DFT results

reaction Ru(acac)2(CO)2* → Ru(acac)(CO)2* + acac* on Al-terminated RuAl(100), acac: acetylacetonate / r2SCAN+rVV10//rev-vdW-DF2 (remark: the same calculation in rev-vdW-DF2 missed its lab check; the barrier may be far too high, as the path may not begin at the reactant's lowest pose) / Ea from the adsorbed reactant 1.08 eV
reaction Co(EtCp)2* → Co(cyclo[C(CHCH3)CHCHCHCH])(EtCp)* + H* on Co/Si-terminated CoSi2(110) / RPBE//rev-vdW-DF2 (remark: the top lies below the separated reactants or products) / Ea from the adsorbed reactant 1.11 eV / apparent activation energy relative to the gas-phase reactant 0.65 eV